Calculated properties

Within rVV10, C₄H₂₄Cl₂N₈NiO₈Se₄ in P1̄, triclinic is found to have a volume of 10.4 Å³ per atom.